Calculated properties

When P at the Bi position (P_Bi) in Y4GeBiSe2 (P2/m, monoclinic) (1 out of 4) is calculated with r²SCAN+SOC, the D(E) averaged from about 0.4 eV below to about 0.4 eV above EF is 0.258 states/eV per atom.
When TaNb2N3 (Imm2, orthorhombic) is calculated with TM, the D(E) averaged from about 0.4 eV below to about 0.4 eV above EF is 0.116 states/eV per atom.
We ran DFT-r2SCAN on SrCr2P2 (I4/mmm, tetragonal) (remark: doubtful: it relaxed to a cell whose proportions differ from the given one's by over 8%) and found that its D(E) averaged from about 0.4 eV below to about 0.4 eV above EF is 0.585 states/eV per atom and its largest atomic spin magnetic moment is 2.878 μ_B.
When Cr at the Mn position (Cr_Mn) in MnPtPd2 (P4/mmm, tetragonal) (1 out of 8) is calculated with DFT-r2SCAN, the D(E) averaged from about 0.4 eV below to about 0.4 eV above EF is 0.845 states/eV per atom, the near-EF spin polarization is 1.05 %, the cell spin magnetic moment is 37.3 μ_B and the largest atomic spin magnetic moment is 4.235 μ_B.
When Cu at the Ni position (Cu_Ni) in Sc3NiAu2 (P4/mmm, tetragonal) (1 out of 4) is calculated with optPBE-vdW, the D(E) averaged from about 0.4 eV below to about 0.4 eV above EF is 0.843 states/eV per atom.
When a neutral native Se interstitial (Se_i) in Mo3ReS6Se2 (Pmm2, orthorhombic) (calculated in a cell of 24 atoms) is calculated with SOGGA (remark: doubtful: the cells may differ in a second way, such as a distortion that only some of them made, so their differences needn't come from the stated change), the D(E) averaged from about 0.4 eV below to about 0.4 eV above EF is 0.203 states/eV per atom.
When a neutral missing Mg atom (v_Mg) (8-fold site) in Mg10LaPd2 (P-1, triclinic) (calculated in a cell of 26 atoms) is calculated with AM05, the D(E) averaged from about 0.4 eV below to about 0.4 eV above EF is 0.508 states/eV per atom.
We ran DFT-r2SCAN on Hf3Co4Ge4 (Immm, orthorhombic) and found that its D(E) averaged from about 0.4 eV below to about 0.4 eV above EF is 0.626 states/eV per atom.
When Pd substituting for Pt (site 2 of 3) in RhPt3Zn4 (P4/mmm) (16.7% Pd) is calculated with DFT-r2SCAN, the D(E) averaged from about 0.4 eV below to about 0.4 eV above EF is 0.232 states/eV per atom.
We ran DFT-HSE06 on Y at the Ag position (Y_Ag) in Ti2Ag (I4/mmm, tetragonal) (1 out of 9) and found that its D(E) averaged from about 0.4 eV below to about 0.4 eV above EF is 0.582 states/eV per atom.
When a neutral missing C atom (Va_C) in VW3CN3 (P3m1, trigonal) (calculated in a cell of 32 atoms) is calculated with SOGGA, the D(E) averaged from about 0.4 eV below to about 0.4 eV above EF is 0.455 states/eV per atom.
We ran DFT-PBEsol on Ni2Cu2In3 (Fmm2) and found that its D(E) averaged from about 0.4 eV below to about 0.4 eV above EF is 0.403 states/eV per atom.
We ran DFT-r2SCAN on Ga at the Ge position (Ga_Ge) in CaScCu2Ge2 (P-3m1, trigonal) (x_Ga = 12.5%) and found that its D(E) averaged from about 0.4 eV below to about 0.4 eV above EF is 0.332 states/eV per atom.
When Zn at the Cu position (Zn_Cu) in RbCuTe3 (C2/c, monoclinic) (1 out of 6) is calculated with r²SCAN+SOC (remark: doubtful), the D(E) averaged from about 0.4 eV below to about 0.4 eV above EF is 0.347 states/eV per atom.
We ran DFT-PBEsol on ZrTiPdIn (P4mm) and found that its D(E) averaged from about 0.4 eV below to about 0.4 eV above EF is 1.016 states/eV per atom.
We ran r²SCAN+SOC on Ge at the Si position (Ge_Si) in Hf3C2Si (P63/mmc, hexagonal) (x_Ge = 25%) and found that its D(E) averaged from about 0.4 eV below to about 0.4 eV above EF is 0.251 states/eV per atom.
When Co2HfSi2 (I4/mmm, tetragonal) is calculated with mBEEF, the D(E) averaged from about 0.4 eV below to about 0.4 eV above EF is 0.440 states/eV per atom.
We ran optB88-vdW on TaPd6Te (P4/mmm, tetragonal) and found that its D(E) averaged from about 0.4 eV below to about 0.4 eV above EF is 0.532 states/eV per atom.
When Ir3Cu4Al3 (P-1) is calculated with DFT-PBEsol, the D(E) averaged from about 0.4 eV below to about 0.4 eV above EF is 0.482 states/eV per atom.
We ran DFT (LDA) on TiTaV2Ge2 (P4mm) and found that its D(E) averaged from about 0.4 eV below to about 0.4 eV above EF is 0.548 states/eV per atom.
When PtPd2Ni5Si4 (Pm, monoclinic) is calculated with vdW-DF-cx, the D(E) averaged from about 0.4 eV below to about 0.4 eV above EF is 0.270 states/eV per atom.
We ran DFT-r2SCAN on a neutral Nb vacancy in NbWSi3C5 (P3m1) (40-atom cell) and found that its D(E) averaged from about 0.4 eV below to about 0.4 eV above EF is 0.228 states/eV per atom.
We ran r²SCAN+SOC on Ba at the Sr position (Ba_Sr) in SrPdSn3 (I4mm, tetragonal) (1 out of 5) and found that its D(E) averaged from about 0.4 eV below to about 0.4 eV above EF is 0.308 states/eV per atom.
We ran DFT-PBEsol on a neutral native Sb interstitial (Sb_i) in BaMoSbO6 (P312, trigonal) (calculated in a cell of 27 atoms) (remark: doubtful: the cell isn't fully relaxed) and found that its D(E) averaged from about 0.4 eV below to about 0.4 eV above EF is 0.104 states/eV per atom.
We ran GAM on a neutral missing Sc atom (v_Sc) in Sc2Cu2Bi (P4/mbm, tetragonal) (calculated in a cell of 30 atoms) and found that its D(E) averaged from about 0.4 eV below to about 0.4 eV above EF is 0.683 states/eV per atom.
We ran optB88-vdW on S at the O position (S_O) in WTlOBr4 (P-1, triclinic) (1 out of 4) and found that its D(E) averaged from about 0.4 eV below to about 0.4 eV above EF is 0.486 states/eV per atom.
When CdSnAsSb (R3m, rhombohedral) is calculated with DFT-r2SCAN, the D(E) averaged from about 0.4 eV below to about 0.4 eV above EF is 0.077 states/eV per atom.
When In at the Ga position (In_Ga) in Au2GaSn2 (Cmc21, orthorhombic) (1 out of 6) is calculated with HSEsol, the D(E) averaged from about 0.4 eV below to about 0.4 eV above EF is 0.231 states/eV per atom.
We ran DFT-HSE06 on Sb substituting for Bi (11-fold site) in a sheet of CuBi (1 in 16) (remark: doubtful) and found that its D(E) averaged from about 0.4 eV below to about 0.4 eV above EF is 0.269 states/eV per atom.
We ran r²SCAN+rVV10 on a neutral N vacancy in Cr8N (P42/mnm) (36-atom cell) (remark: doubtful: the cells may be in different spin or electronic states, so their differences needn't come from the stated change) and found that its D(E) averaged from about 0.4 eV below to about 0.4 eV above EF is 0.364 states/eV per atom.
We ran DFT-HSE06 on La2Ag3CuSn4 (P-4m2, tetragonal) and found that its D(E) averaged from about 0.4 eV below to about 0.4 eV above EF is 0.314 states/eV per atom.
When B at the C position (B_C) in TiTa2C2 (C2/c, monoclinic) (1 out of 12) is calculated with DFT-PBEsol, the D(E) averaged from about 0.4 eV below to about 0.4 eV above EF is 0.492 states/eV per atom.